Simulation summary

Task: estimate the HSE06 ΔSCF on r2SCAN+rVV10 geometries result for a Ru atom (bonded to 4 O, and to As of the surface) of intact adsorbed RuO4 on clean In0.5Ga0.5As(110) surface (adsorption density 0.69 nm⁻²) (remark: its lab check passed, but had no case like this; the alloy is an ordered stand-in; its calibration, in a metal, may not carry over; a bond of the surface opens; less sure, as electrons probably drifted into a level that the hole pulls down; less sure for a transition metal in a compound).
Answer: Ru 3d5/2 core ionization energy (relative to the vacuum level of the surface with no adsorbate, calibrated using one experimental peak) 288.94 eV